Computed values

PBE run on ordered Hf0.5Ti0.5N [P4/mmm, No. 123] finished: formation energy = -1.72 eV/atom